DFT results

The reaction NMe3 → C3H8N* + H* (by C-H scission, with the H going to the surface's N; NMe3 = trimethylamine) on pristine (100) surface of TiN (1.16 nm² cell) was studied in rev-vdW-DF2//r²SCAN+rVV10 (remark: r2SCAN+rVV10 missed its lab check on barriers), where its activation energy from the adsorbed state equals 1.48 eV and its E_TS − E(separated reactants) equals 0.51 eV.
The reaction Si2H6(g) → SiH3* + SiH3* (dissociative adsorption) at neighbouring atoms of two dimers in one row (bare Ge and bare Ge) on otherwise hydrogen-covered silicon (001)-(2×1) surface (2.36 nm² cell) was studied in rev-vdW-DF2//r²SCAN+rVV10 (remark: r2SCAN+rVV10 missed its lab check on barriers), where its activation barrier relative to the adsorbed state equals 0.24 eV, its saddle-point energy relative to the separated reactants equals -0.22 eV, its backward reaction barrier equals 2.08 eV and its ΔE‡_overall, largest rise from any state to a subsequent one equals 0.24 eV.